trigonal Be35Se36W (space group No. 156)
functional: DFT-r2SCAN
magnetic moment per atom: 0.00 μB per atom